PBEsol on HSE06 geometries gives the point defect Zn_La in hexagonal La2O3 (space group No. 164) (charge +1, spin 1, about Cs symmetry, nucleus: La with 7 O at 2.34 to 2.77 Å, 2.76 Å from the atom with the most spin) (remark: a lower, rearranged state exists; the isotropic part lacks core polarization) an isotropic hyperfine constant a_iso of ¹³⁹La of -7.83 MHz and a b(¹³⁹La) (A∥ = a_iso + 2b) of 0.57 MHz.